Computed values

With r²SCAN, we obtain for TiNiH$_{3}$ (Cmcm) a bare conduction-electron plasma energy E$_{p}$ of 3.57 eV, a minimum Drude plasma frequency over polarization directions of 3.21 eV, an energy of the lowest plasmon mode of 19.80 eV, a solar absorptance of an opaque sample of 50 %, a daylight transmittance of a 10 nm film of 32 % and a width of the photon-energy range with hyperbolic dispersion of 0.00 eV.
Calculations on YZnAl (P-6m2) with r²SCAN yield a bare conduction-electron plasma energy E$_{p}$ of 4.94 eV, a minimum Drude plasma frequency over polarization directions of 4.64 eV, an energy of the lowest plasmon mode of 13.76 eV, an interband transition threshold of 0.34 eV, a Q$_{LSP}$ (−ε′/ε″) at 633 nm of 0.26 and a solar absorptance of an opaque sample of 45 %.
Calculations on La$_{2}$Rh$_{4}$Ga$_{3}$Sn (P$\bar{4}$m2) with r²SCAN yield a bare conduction-electron plasma energy E$_{p}$ of 3.72 eV, a minimum Drude plasma frequency over polarization directions of 2.51 eV, an energy of the lowest plasmon mode of 13.08 eV, a Q$_{LSP}$ (−ε′/ε″) at 633 nm of 0.07, a solar absorptance of an opaque sample of 40 % and a daylight transmittance of a 10 nm film of 26 %.
Calculations on Ni$_{5}$CuGe$_{3}$ (P6$_{3}$/mcm) with r²SCAN yield a bare conduction-electron plasma energy E$_{p}$ of 4.32 eV, a minimum Drude plasma frequency over polarization directions of 4.14 eV, an energy of the lowest plasmon mode of 18.85 eV, a Q$_{LSP}$ (−ε′/ε″) at 633 nm of 0.00, a solar absorptance of an opaque sample of 44 % and a daylight transmittance of a 10 nm film of 36 %.
Calculations on CaMg$_{2}$Pd (Cmcm) with r²SCAN yield a bare conduction-electron plasma energy E$_{p}$ of 5.37 eV, a minimum Drude plasma frequency over polarization directions of 4.65 eV, an energy of the lowest plasmon mode of 9.02 eV, a Q$_{LSP}$ (−ε′/ε″) at 633 nm of 1.9, a solar absorptance of an opaque sample of 24 % and a daylight transmittance of a 10 nm film of 46 %.
Calculations on Rh2HfSn (I4/mmm) with r²SCAN yield a bare conduction-electron plasma energy E$_{p}$ of 2.90 eV, a minimum Drude plasma frequency over polarization directions of 2.04 eV, an energy of the lowest plasmon mode of 14.20 eV, a solar absorptance of an opaque sample of 50 %, a daylight transmittance of a 10 nm film of 18 % and a width of the photon-energy range with hyperbolic dispersion of 0.00 eV.
With r²SCAN, we obtain for YZrAs$_{2}$ (P4/mmm) a bare conduction-electron plasma energy E$_{p}$ of 4.81 eV, a minimum Drude plasma frequency over polarization directions of 4.67 eV, an energy of the lowest plasmon mode of 17.35 eV, a solar absorptance of an opaque sample of 55 %, a daylight transmittance of a 10 nm film of 43 % and a width of the photon-energy range with hyperbolic dispersion of 0.00 eV.
With r2SCAN+rVV10, we obtain for La4IrAsS2 (P2/m) a bare conduction-electron plasma energy E$_{p}$ of 2.38 eV, a minimum Drude plasma frequency over polarization directions of 1.95 eV, an energy of the lowest plasmon mode of 11.82 eV, a solar absorptance of an opaque sample of 66 %, a daylight transmittance of a 10 nm film of 47 % and a width of the photon-energy range with hyperbolic dispersion of 0.06 eV.
Calculations on Sc$_{4}$SiPSe$_{2}$ (P2/m) with r²SCAN yield a bare conduction-electron plasma energy E$_{p}$ of 3.72 eV, a minimum Drude plasma frequency over polarization directions of 3.42 eV, an energy of the lowest plasmon mode of 17.68 eV, a solar absorptance of an opaque sample of 60 %, a daylight transmittance of a 10 nm film of 39 % and a width of the photon-energy range with hyperbolic dispersion of 0.00 eV.
Calculations on MgGa9Al2 (P6/mmm) with r²SCAN yield a bare conduction-electron plasma energy E$_{p}$ of 9.34 eV, a minimum Drude plasma frequency over polarization directions of 8.54 eV, an energy of the lowest plasmon mode of 13.83 eV, a Q$_{LSP}$ (−ε′/ε″) at 633 nm of 3.5, a solar absorptance of an opaque sample of 7 % and a daylight transmittance of a 10 nm film of 10 %.
With r²SCAN, we obtain for Mg$_{6}$Au$_{5}$In (Immm) a bare conduction-electron plasma energy E$_{p}$ of 7.68 eV, a minimum Drude plasma frequency over polarization directions of 7.25 eV, an energy of the lowest plasmon mode of 8.30 eV, a Q$_{LSP}$ (−ε′/ε″) at 633 nm of 2.5, a solar absorptance of an opaque sample of 13 % and a daylight transmittance of a 10 nm film of 23 %.
With r²SCAN, we obtain for Ca$_{2}$InSi (P2$_{1}$/m) a bare conduction-electron plasma energy E$_{p}$ of 2.50 eV, a minimum Drude plasma frequency over polarization directions of 1.46 eV, an energy of the lowest plasmon mode of 12.28 eV, a solar absorptance of an opaque sample of 56 %, a daylight transmittance of a 10 nm film of 29 % and a width of the photon-energy range with hyperbolic dispersion of 0.26 eV.
Calculations on Hf$_{4}$AuAlN$_{2}$ (P$\bar{6}$m2) with r²SCAN yield a bare conduction-electron plasma energy E$_{p}$ of 3.60 eV, a minimum Drude plasma frequency over polarization directions of 1.95 eV, an energy of the lowest plasmon mode of 15.34 eV, a Q$_{LSP}$ (−ε′/ε″) at 633 nm of 0.09, a solar absorptance of an opaque sample of 44 % and a daylight transmittance of a 10 nm film of 26 %.
With r²SCAN, we obtain for YScZn$_{17}$ (R3m) a bare conduction-electron plasma energy E$_{p}$ of 4.32 eV, a minimum Drude plasma frequency over polarization directions of 4.26 eV, an energy of the lowest plasmon mode of 12.60 eV, a solar absorptance of an opaque sample of 36 %, a daylight transmittance of a 10 nm film of 14 % and a width of the photon-energy range with hyperbolic dispersion of 0.00 eV.
Calculations on YAu$_{3}$In (Pmmn) with r²SCAN yield a bare conduction-electron plasma energy E$_{p}$ of 4.81 eV, a minimum Drude plasma frequency over polarization directions of 4.48 eV, an energy of the lowest plasmon mode of 11.67 eV, a Q$_{LSP}$ (−ε′/ε″) at 633 nm of 0.74, a solar absorptance of an opaque sample of 31 % and a daylight transmittance of a 10 nm film of 33 %.
With r²SCAN, we obtain for Ca$_{3}$MgCu$_{3}$ (Cmcm) a bare conduction-electron plasma energy E$_{p}$ of 4.19 eV, a minimum Drude plasma frequency over polarization directions of 3.03 eV, an energy of the lowest plasmon mode of 10.20 eV, a Q$_{LSP}$ (−ε′/ε″) at 633 nm of 1.6, a solar absorptance of an opaque sample of 24 % and a daylight transmittance of a 10 nm film of 48 %.